Simulation summary

Q: What does optB88-vdW//rev-vdW-DF2 give for SiHCl2 adsorbed on Si-terminated IrSi(011) (axes b < a < c) precovered with 2.5 CH2CHCH2 per nm² (supercell area of 1.57 nm²) (remark: the same calculation in rev-vdW-DF2 missed its lab check on clean surfaces; an adsorbed state may be short-lived)?
A: The shift in adsorption energy vs. the clean surface (positive if weaker) is 0.39 eV.

Q: What does HSE06 on r2SCAN geometries give for a metal with a share of the trapped electrons at an O vacancy holding one H (charge -1; with two electrons trapped on metals) in non-crystalline In–Ga–Zn oxide with [In]:[Ga]:[Zn] = 5:1:3 (remark: such values missed their lab check; a learned potential made the glass; most sites may ionize in a larger cell; most sites are probably less stable than at charge +1)?
A: The arithmetic mean of the unsigned ⁷¹Ga quadrupole couplings C_Q (eQV_zz/h) at 4 such gallium sites is 16.8 MHz, the ⁷¹Ga QCC magnitude (C_Q), min. of 4 sites where the metal is Ga is 15.1 MHz, the highest gallium-71 quadrupolar coupling magnitude C_Q across 4 sites where the atom is gallium is 20.6 MHz and the 1σ dispersion of the absolute quadrupole coupling constant C_Q of gallium-71 over 4 sites occupied by gallium is 2.6 MHz.